Within r2SCAN on HSE06 geometries, a ruthenium atom occupying an aluminum lattice site (RuAl) in corundum (Al2O3) (charge +1, spin 1, about C1 symmetry, nucleus: O with 3 Al at 1.88 to 2.05 Å and 1 Ru at 1.99 Å, 1.99 Å from the atom with the most spin) is found to have a ¹⁷O nuclear quadrupole coupling e²Qq/h of 3.38 MHz and a net unpaired spin inside the atomic Voronoi polyhedron of 0.035 electrons.